First-principles data

Sb_2O≡Ga• centre near the interface of Al2O3 on Ga-terminated GaSb(001), 0.2 Å into the GaSb from interface 1, the upper cation-terminated (001) face of GaSb against Al2O3, total charge 0, reaction: Ga• + H2O → Ga-OH + H; RPBE (remark: one path at one site in one model; the released atom ends up bonded, not free; the reactants have a lower arrangement; not checked against measurements); energy of the initial state relative to the neutral dangling bond alone and H2O in the gas: 0.97 eV
the reaction SiHCl3* → SiHCl2* + Cl* on Ni/Si-terminated NiSi(111) precovered with 6.9 Cl per nm², 1.16 nm² cell; optB88-vdW//rev-vdW-DF2 (remark: the same calculation in rev-vdW-DF2 missed its lab check on clean surfaces' barriers; the layer rearranges into a higher form than its reference, and a lower one may exist); activation barrier from the adsorbed reactant: 2.04 eV; reverse activation barrier from the separately adsorbed products: 1.63 eV; energy of the transition state relative to the gas-phase reactant: 1.53 eV
Si(110) with adsorbed H covering the rest of the surface, band of the Si-H stretch of SiH bonded to Ge and two Si (one mode per cell) at the reacting site after the step SiHCl3(g) → SiHCl2* + Cl* (at two bonded surface atoms (bare Ge and bare Ge)), computational cell 1.3 nm² in area; rev-vdW-DF2 (remark: the product may have lower forms); harmonic wavenumber: 2106 cm-1
near-interface H interstitial in HfO2/Ge(001), 0.2 Å into the amorphous HfO2 from interface 1, the upper (001) face of Ge against HfO2, bonded to 1 O at charge +1, bonded to 1 O at charge -1; TASK (remark: one site in one model; one charge is only metastable; includes a wider rearrangement of the stack; the H stays a proton, with its electrons on the stack's own atoms; its depth differs with its charge; the same calculation in HSE06 missed its lab check); transition level above valence band of Ge (+1/0): 0.89 eV
surface reaction RuCl2(CO)3(a) → RuCl2(CO)2(a) + CO(a) on Al-terminated RuAl(100) with H preadsorbed at 13.0 atoms nm⁻², slab area 1.07 × 10⁻¹⁴ cm² per cell; harmonic transition-state theory on RPBE//rev-vdW-DF2 (remark: the layer rearranges into a higher form than its reference, and a lower one may exist; it may split as it lands; the barrier may be too high, as the path starts above the reactants' lowest state; may be too fast, as any rise to the separated fragments isn't counted); log10 of the forward rate constant in s⁻¹ (200 °C): 6.2; log10 of the forward rate constant in s⁻¹ (300 °C): 7.5; log10 of the forward rate constant in s⁻¹ (400 °C): 8.4
bixbyite In2O3, N(O)–Zn(In) center, charge +2, C1 symmetry, atom: the defect's N, with 1 O and 1 Zn as neighbours; r2SCAN; bond angle O-N-Zn: 85 degrees
monoclinic HfO2 [P21/c], Lu on Hf's site next to Sn on Hf's site, charge +1, spin 1, about C1 symmetry; r2SCAN on HSE06 geometries; net spin on all the Hf atoms: -0.07 electrons; net spin on all the Lu atoms: 0.02 electrons; net spin on all the O atoms: 2.05 electrons; net spin on all the Sn atoms: -0.01 electrons
Ru(0001)-(2×2) with 0.25 ML of O in hcp sites, O atom (bonded to C, and to Ru of the surface; one of 3 alike) of intact adsorbed Co(CO)3(NO), adsorbed at an areal density of 0.99/nm²; RPBE ΔSCF on r2SCAN+rVV10 geometries (remark: its lab check passed, but had no case like this); core-level O 1s binding energy (from the Fermi level, calibrated to one measured line): 530.99 eV
α-cristobalite SiO2(101) with 4.9 single silanols per nm², Cl atom (in Cl2H2O2V; bonded to V; accepting an H bond from O) of the adsorbed product of the step O-VOCl2* + H2O → O-VCl2(OH)2* (earlier: VOCl3 binds at O-H and loses Cl as HCl), coverage 0.61 per nm²; HSE06 ΔSCF on r2SCAN+rVV10 geometries (remark: not checked against measurements; the product may have lower forms); core-level Cl 2p3/2 binding-energy shift (relative to Cl bonded to V in gaseous VOCl3): -2.04 eV
AlN, Tc(Al) center, total spin moment of 0 μB in the 0 charge state and 1 μB in the -1 charge state, with a metastable structure in the -1 charge state; HSE06; transition level above valence band (0/-1): 4.31 eV; transition level below conduction band (0/-1): 1.28 eV
bare Mo(110), ordered monolayer of the alcohol C8H18O (R-OH → RO* + ½ H2, R = octyl), 3.58 molecules per nm², 1 per cell; rev-vdW-DF2 (remark: not checked against measurements); reaction energy per molecule (from the uncoated surface and the gas, negative if favourable): -2.32 eV; reaction energy per area (from the uncoated surface and the gas, negative if favourable): -8.3 eV/nm²; work function of the uncoated surface: 4.86 eV
hydroxylated wurtzite ZnO(0001), with 5.6 bridging OH per nm², ordered monolayer of the silanetriol C4H12O3Si (O-H* + R-Si(OH)3 → O-Si(OH)2R* + H2O, R = butyl), molecular coverage 3.7 nm⁻², 2 per periodic cell; optB88-vdW on rev-vdW-DF2 geometries (remark: not checked against measurements; the polar slab has an unscreened field; the silanes aren't cross-linked; protons moved, so the layer isn't quite the equation's product; includes a rearrangement of the surface); reaction energy per molecule (from the uncoated surface and the gas, negative if favourable): -2.00 eV
rutile SnO2 [P42/mnm], Au on Sn's site, net spin 0 μB at charge +1 and 1 μB at charge 0; DD-r2SCAN (remark: from an extrapolated curve; such barriers missed their lab check, and real ones can be far lower); classical capture barrier from the configuration-coordinate curves (electron capture at charge +1): 0.04 eV
HfZrO4 [Pc, no. 7], Mg(Hf)–H(i) center, polar orthorhombic phase, Hf and Zr in alternate (001) planes, charge 0, spin 1/2, about C1 symmetry, nucleus: Zr with 7 O at 2.02 to 2.28 Å, 2.27 Å from the atom with the most spin; DD-PBE0 on HSE06 geometries (remark: this charge is never the stable one; the isotropic part is numerically unsure by about 3 MHz; the isotropic part lacks core polarization); isotropic ⁹¹Zr hyperfine coupling a: 8.11 MHz
GaP, V(P) center, charge -3, atom: Ga with 3 P at 2.42 to 2.57 Å and 2 Ga at 2.84 Å, 1.8 Å from the defect; HSE06 ΔSCF on r2SCAN geometries (remark: such values missed their lab check, which had only other elements; metastable, as the same atoms form a lower defect; one k-point can split like atoms by about 0.3 eV); core-level Ga 2p binding-energy shift (relative to the perfect crystal): -1.67 eV
aqueous conversion of [Cd(C2H5O7P2)(H2O)4]⁻ (octahedral, singlet, ligand bound by 2 phosphoryl O, protonated at alcohol O and phosphoryl O) to [Cd(C2H5O7P2)(H2O)5]⁻ (capped trigonal prismatic, singlet, ligand bound by 2 phosphoryl O, protonated at alcohol O and phosphoryl O), balanced by liquid water; ligand, in any protonation state: 1-hydroxyethane-1,1-diphosphonate; PBE0-D3(BJ)/SMD//B3LYP-D4 with no outer waters (remark: not checked against measurements); standard Gibbs energy change at 25 °C: 14.8 kJ/mol